Calculated properties

formula; system; functional; remark; emission width at 0 K (electron capture at charge +2) [eV]
baddeleyite-type HfO2; defect pair of the O vacancy and Ti substituting for Hf, 3-coordinate O site, mean O–Hf bond length 2.08 Å, spin-only moments 0 μB (charge +2) and 1 μB (charge +1); DFT-HSE06; such values missed their lab check; 0.57